[PBEsol] Ga2NP (space group P3m1), biaxial ε_∥ = -1.2%, (0001) plane: electronic density of states near the Fermi level (within about 0.2 eV) = 0.086 states/eV per atom, strain energy per atom = 3.394 meV/atom, half-trace of the in-plane stress tensor (compression negative) = -2.907 GPa